Q: What does our DFT code (PBEsol) give for MgO: MgO with 1 B and 1 N added, and 2 Mg and 1 O removed, in charge state −2, structure 1ee84b?
A: The E − E_start is -0.41 eV.

Task: estimate the DFT-HSE06 result for Tl2CdO2Cl4 [P21/m].
Answer: calculated minimum direct band gap 2.71 eV

Task: estimate the DFT code (LDA) result for solute Tl in host Cu (T = 500 °C, −0.5 GPa applied) (remark: positive pressure is hydrostatic tension).
Answer: barrier height of the exchange jump 0.317 eV, solute relaxation volume Ω_rel 11.8 Å3, effective attempt frequency 2.20 THz and log₁₀ solute diffusivity (cm²/s) -13.50

Task: estimate the r2SCAN+rVV10 result for the (0001) facet of BaLiSb [P6₃/mmc, #194].
Answer: surface energy γ 0.78 J/m²

Q: What does VASP (LDA) give for a recoiling indium atom in −1%-strained InAs?
A: The displacement threshold energy is 8.77 eV, the return barrier is 0.542 eV and the Ω_rel (pair) is -15.7 Å3.

Task: estimate the r2SCAN+rVV10 result for CdHgO₂ [R-3m, #166].
Answer: net spin moment 0.00 Bohr magnetons per atom

Task: estimate the DFT-r2SCAN result for the (0001) facet of Zr₃NaP₄ [R-3m, #166].
Answer: work function φ 1.86 eV

Task: estimate the r2SCAN+rVV10 result for NaOH [P2₁, #4].
Answer: calculated band gap Eg 4.58 eV

Q: What does r2SCAN+rVV10 give for AgZn2AlSe4 [I-42m]?
A: The net spin moment is 0.00 Bohr magnetons per atom.

Q: What does DFT-HSE06 give for MgHg2CdS4 [P-4m2]?
A: The calculated band gap Eg is 1.12 eV.

Q: What does DFT-r2SCAN give for Al₂CO [Pna2₁, #33]?
A: The ΔHf is -1.43 eV atom⁻¹.

Q: What does DFT-r2SCAN give for the (211) facet of Pd₂YSi [Pnma, #62]?
A: The work function φ is 3.97 eV.

Task: estimate the DFT-r2SCAN result for Hf₃Si₂N₆ [P-3m1, #164].
Answer: net spin moment 0.00 Bohr magnetons per atom

Task: estimate the r2SCAN+rVV10 result for CsNO2 [Cmcm].
Answer: net spin moment 0.00 Bohr magnetons per atom

Task: estimate the DFT code (PBEsol) result for TiN: the TiN(001) surface with 2 O and 1 H added, and 1 N removed, structure a7152b.
Answer: E − E_start -0.37 eV

Task: estimate the Quantum ESPRESSO (PBE) result for 20 µm thick 2H-Si with a doping concentration of 4×10¹⁵ cm⁻³ (remark: an upper limit).
Answer: log₁₀ J_tun at breakdown -20 A/cm²